formula; symmetry; case; functional; result
trigonal NaAgCl2; P-3m1; -1.5% (0001) biaxial strain; GLLB-SC; calculated lowest direct band-gap energy E_dir 3.499 eV
triclinic Al2SnO5; P-1; -; DFT-PBE; electron effective mass m* 0.34 m₀
hexagonal ordered Ge0.5Si0.5O2; P63; -1% (0001) biaxial strain; DFT-PBE; out-of-plane strain normal to (0001) 0.301 %
CuInSSe; I212121; -1.5% biaxial strain in the (001) plane; MACE-MPA-0 (machine-learned potential); mean atomic volume 23.4 Å³/atom
rhombohedral ordered Mg0.5Zn0.5SnO3; R3; at a pressure of 8 GPa; DFT-PBEsol; calculated electronic band gap 2.11 eV
LiDyPd4; F-43m; -1.5% biaxial strain in the (001) plane; PET-OMat-S (machine-learned potential); "strain-induced change in total energy 3.039 meV per atom; ⟨σ_∥⟩ (tension positive) -1.904 GPa"
VNbO4; P-4m2; -; MS2; magnetic moment 0.33 Bohr magnetons per atom
trigonal SnPtS4; P-3m1; -; r2SCAN+rVV10; min. optical phonon freq. at Γ (imag. as negative) 28.47 1/cm